First-principles data

Compound	Space group	System	Theory	Calculated smallest direct gap [eV]	experimental value
trigonal AlB5N6	P3m1	biaxially strained by +0.75% in the (0001) plane	hybrid DFT (HSE06)	6.550	-
CdHgZn2Se4	Cm	+1% uniaxial strain along [100]	B1WC	1.190	-
trigonal Sn3PtS6Se2	P3m1	+2.4% axial strain in the [11-20] direction	TM	1.279	-
tetragonal In2Ga3P5	I-4m2	lattice parameters set to In2Ga3As5 values	optB88-vdW	0.232	Ga0.6In0.4P (alloy, F-43m): band gap = 1.85 eV (approximate, 30-35 nm film made by In ion implantation into GaP(111) and annealing)
monoclinic Sr2YAgSe4	P2/m	at 8 GPa	evGW0@r2SCAN	2.295	-
tetragonal LuScIn2N4	I4/mmm	at 8 GPa	DSH+SOC	1.698	-
trigonal Ga8TeSe7	P3m1	+0.75% axial strain in the [11-20] direction	B3LYP+SOC	1.385	-
monoclinic YScIn2N4	C2/m	biaxially strained by +2.4% in the (001) plane	r2SCAN+rVV10	2.182	-